Calculated properties

## gas-phase reaction BiMe2Et → BiMe2 + Et
a collision-limit estimate on ωB97M(2)//PBE0-D3(BJ) results
remark: not checked against measurements
upper-bound log10 k(p→∞) at 200 °C, with k in s⁻¹: -3.5
upper-bound log10 k(p→∞) at 300 °C, with k in s⁻¹: 0.4
upper-bound log10 k(p→∞) at 400 °C, with k in s⁻¹: 3.2

## 5-layer stack of WSe2 in AbA BaB AcA CaC AcA stacking, sites lettered from the bottom, anions in capitals
DFT (LDA) results
remark: not checked against measurements; the LDA lacks long-range dispersion
interlayer adhesion energy per interface: 13.18 meV Å⁻²